With PBE0-D3(BJ)/SMD//B3LYP-D4, we obtain for H₃PO₄-promoted Si–N hydrolysis of the silicon nitride model cluster Si(OH)₃-NHSi(NH₂)₃ in water (extra explicit waters: 3, etchant: 1 M, mechanism: associative) (remark: this method missed its lab check) a Gibbs energy of the reactant complex relative to the separated reactants (25 °C) of -33.8 kJ/mol, a Gibbs energy of the first transition state relative to the separated reactants (Si-O forms, 25 °C) of 25.3 kJ/mol, a Gibbs energy of the first intermediate relative to the separated reactants (adduct, 25 °C) of 20.4 kJ/mol, a Gibbs energy of the second intermediate relative to the separated reactants (adduct, 25 °C) of 32.2 kJ/mol, a Gibbs energy of the third transition state relative to the separated reactants (H transfer, 25 °C) of 33.8 kJ/mol and a Gibbs energy of the third intermediate relative to the separated reactants (adduct, 25 °C) of 12.5 kJ/mol.

With DLPNO-CCSD(T)/CBS//B3LYP-D4 plus ωB97M-V/SMD solvation, we obtain for the cleavage of the Si–Si bond in the Si cluster model SiH₂(SiH₃)-SiH₃ by aqueous HF₂⁻ (extra explicit waters: 4, etchant: 1 M, mechanism: associative) (remark: this method missed its lab check) a Gibbs energy of the reactant complex relative to the separated reactants (25 °C) of 32.0 kJ/mol, a Gibbs energy of the first transition state relative to the separated reactants (Si-F forms and 2 H transfers, 25 °C) of 79.6 kJ/mol, a Gibbs energy of the intermediate relative to the separated reactants (adduct, 25 °C) of 72.9 kJ/mol, a Gibbs energy of the second transition state relative to the separated reactants (Si-Si breaks and 2 H transfers, 25 °C) of 120.4 kJ/mol and a Gibbs energy of the product complex relative to the separated reactants (25 °C) of -53.3 kJ/mol.

Calculations on scission of the Si-O bond of SiF-O by HF in aqueous solution, at a corner of the Si₆O₉ prism cluster (a model of SiO₂), on the edge joining its two triangular faces, with H on all other corners (extra explicit waters: 3, etchant: 1 M, mechanism: associative) with ωB97M-V/SMD//B3LYP-D4 (remark: this method missed its lab check) yield a Gibbs energy of the reactant complex relative to the separated reactants (25 °C) of 26.7 kJ/mol, a Gibbs energy of the first transition state relative to the separated reactants (Si-F forms and H transfer, 25 °C) of 46.2 kJ/mol, a Gibbs energy of the first intermediate relative to the separated reactants (adduct, 25 °C) of 29.5 kJ/mol, a Gibbs energy of the second transition state relative to the separated reactants (Si-O forms, 25 °C) of 50.1 kJ/mol, a Gibbs energy of the second intermediate relative to the separated reactants (adduct, 25 °C) of 47.0 kJ/mol and a Gibbs energy of the third intermediate relative to the separated reactants (adduct, 25 °C) of 36.7 kJ/mol.

Calculations on the aqueous cleavage of the Si-O bond of Si(OH)3-OB(OH)3⁻ (a cluster model of borosilicate glass) by H3PO4 with H3O⁺ (associative route in 1 M pre-associated etchant with 3 extra explicit solvent waters) with LC-ωPBE-D3(BJ)/SMD//B3LYP-D4 (remark: this method missed its lab check) yield a Gibbs energy of the reactant complex relative to the separated reactants (25 °C) of -37.8 kJ/mol, a Gibbs energy of the first transition state relative to the separated reactants (Si-O forms, 25 °C) of 20.5 kJ/mol, a Gibbs energy of the first intermediate relative to the separated reactants (adduct, 25 °C) of 9.5 kJ/mol, a Gibbs energy of the second transition state relative to the separated reactants (H transfer, 25 °C) of 17.2 kJ/mol, a Gibbs energy of the second intermediate relative to the separated reactants (adduct, 25 °C) of 12.7 kJ/mol and a Gibbs energy of the third transition state relative to the separated reactants (Si-O breaks, 25 °C) of 16.1 kJ/mol.

With ωB97M-V/C-PCM//B3LYP-D4, we obtain for H₃O⁺-assisted hydrolysis of the Mo–N bond of MoO₂(OH)-NHMoO₂OH (a model cluster for the oxidized molybdenum nitride surface) in water (1 M etchant, +3 explicit H2O, hydrolytic cleavage) (remark: this method missed its lab check; includes the metal's uptake of water; the metal may hold too few waters; forms with a further bridge, which can be much lower, were left out) a Gibbs energy of the reactant complex relative to the separated reactants (25 °C) of -38.6 kJ/mol, a Gibbs energy of the transition state relative to the separated reactants (Mo-N breaks, 25 °C) of -1.3 kJ/mol and a Gibbs energy of the product complex relative to the separated reactants (25 °C) of -53.5 kJ/mol.

Calculations on the aqueous oxidation of the Si-H bond of SiH(CH3)2-H (a cluster model of hydrogen-rich SiC or SiCO) by H2O2 (3 extra explicit waters, c(etchant) = 1 mol/L, oxidation in one step) with LC-ωPBE-D3(BJ)/SMD//B3LYP-D4 (remark: this method missed its lab check) yield a Gibbs energy of the reactant complex relative to the separated reactants (25 °C) of 27.6 kJ/mol, a Gibbs energy of the transition state relative to the separated reactants (Si-O forms, H-O forms, Si-H breaks and O-O breaks, 25 °C) of 166.1 kJ/mol and a Gibbs energy of the product complex relative to the separated reactants (25 °C) of -413.7 kJ/mol.

With LC-ωPBE-D3(BJ)/SMD//B3LYP-D4, we obtain for aqueous-phase Si-C bond scission by acidic hydrolysis (H₃O⁺) in the SiF₃-CH₂CH₂SiH₃ cluster model of SiC or SiCO (extra explicit waters: 3, etchant: 1 M, mechanism: associative) (remark: this method missed its lab check; probably too high, as the hydronium must stay beside the bond) a Gibbs energy of the reactant complex relative to the separated reactants (25 °C) of 40.8 kJ/mol, a Gibbs energy of the intermediate relative to the separated reactants (adduct, 25 °C) of 67.3 kJ/mol, a Gibbs energy of the second transition state relative to the separated reactants (Si-O forms, Si-C breaks and 2 H transfers, 25 °C) of 179.0 kJ/mol and a Gibbs energy of the product complex relative to the separated reactants (25 °C) of -30.2 kJ/mol.

With r2SCAN-D4/SMD//B3LYP-D4, we obtain for the aqueous cleavage of the Ge-O bond of Ge(OH)3-OGe(OH)3 (a cluster model of GeO2) by water (2 further explicit waters, in pure water, associative path) (remark: this method missed its lab check) a Gibbs energy of the reactant complex relative to the separated reactants (25 °C) of -3.4 kJ/mol, a Gibbs energy of the first transition state relative to the separated reactants (Ge-O forms, 25 °C) of 24.0 kJ/mol, a Gibbs energy of the first intermediate relative to the separated reactants (adduct, 25 °C) of 15.0 kJ/mol, a Gibbs energy of the second intermediate relative to the separated reactants (adduct, 25 °C) of 41.0 kJ/mol and a Gibbs energy of the product complex relative to the separated reactants (25 °C) of 1.5 kJ/mol.

With r2SCAN-D4/SMD//B3LYP-D4, we obtain for F⁻-induced Si–O bond scission in the SiO₂ model cluster Si(OH)F₂-OSiH₃ in water (extra explicit waters: 4, etchant: 1 M, mechanism: associative) (remark: this method missed its lab check) a Gibbs energy of the reactant complex relative to the separated reactants (25 °C) of 2.1 kJ/mol, a Gibbs energy of the first intermediate relative to the separated reactants (adduct, 25 °C) of -22.6 kJ/mol, a Gibbs energy of the second transition state relative to the separated reactants (Si-O forms, 25 °C) of 6.8 kJ/mol, a Gibbs energy of the second intermediate relative to the separated reactants (adduct, 25 °C) of 5.1 kJ/mol, a Gibbs energy of the third transition state relative to the separated reactants (2 H transfers, 25 °C) of 26.4 kJ/mol and a Gibbs energy of the third intermediate relative to the separated reactants (adduct, 25 °C) of 30.6 kJ/mol.

With ωB97M-V/SMD//B3LYP-D4, we obtain for the aqueous cleavage of the Si-N bond of SiCl(OH)2-NHSiH3 (a cluster model of nitride with leftover Cl) by H2F3⁻ (extra explicit waters: 3, etchant: 1 M, mechanism: associative) (remark: this method missed its lab check) a Gibbs energy of the reactant complex relative to the separated reactants (25 °C) of 8.3 kJ/mol, a Gibbs energy of the first transition state relative to the separated reactants (Si-F forms and H transfer, 25 °C) of 33.5 kJ/mol, a Gibbs energy of the first intermediate relative to the separated reactants (adduct, 25 °C) of -3.6 kJ/mol, a Gibbs energy of the second transition state relative to the separated reactants (H transfer, 25 °C) of 13.0 kJ/mol, a Gibbs energy of the second intermediate relative to the separated reactants (adduct, 25 °C) of -20.1 kJ/mol and a Gibbs energy of the third transition state relative to the separated reactants (Si-N breaks, 25 °C) of -9.6 kJ/mol.

With PBE0-D3(BJ)/SMD//B3LYP-D4, we obtain for HF₂⁻-induced Si–O bond scission in Si(CH₃)F₂–OSiH₃ (low-k OSG cluster model) in aqueous solution (extra explicit waters: 3, etchant: 1 M, mechanism: associative) (remark: this method missed its lab check) a Gibbs energy of the reactant complex relative to the separated reactants (25 °C) of 32.7 kJ/mol, a Gibbs energy of the first transition state relative to the separated reactants (Si-F forms, 25 °C) of 48.1 kJ/mol, a Gibbs energy of the first intermediate relative to the separated reactants (adduct, 25 °C) of 29.5 kJ/mol, a Gibbs energy of the second intermediate relative to the separated reactants (adduct, 25 °C) of 42.0 kJ/mol and a Gibbs energy of the product complex relative to the separated reactants (25 °C) of 16.7 kJ/mol.

With ωB97M-V/C-PCM//B3LYP-D4, we obtain for the aqueous cleavage of the Si-N bond of Si(NHSiH3)F2-NHSiH3 (a cluster model of silicon nitride) by H3PO4 with H3O⁺ (3 further explicit waters, etchant at 1 mol/L, its parts already together, associative path) (remark: this method missed its lab check) a Gibbs energy of the reactant complex relative to the separated reactants (25 °C) of 43.5 kJ/mol, a Gibbs energy of the first transition state relative to the separated reactants (Si-O forms, 25 °C) of 52.4 kJ/mol, a Gibbs energy of the first intermediate relative to the separated reactants (adduct, 25 °C) of 26.7 kJ/mol, a Gibbs energy of the second intermediate relative to the separated reactants (adduct, 25 °C) of 10.7 kJ/mol and a Gibbs energy of the product complex relative to the separated reactants (25 °C) of -43.8 kJ/mol.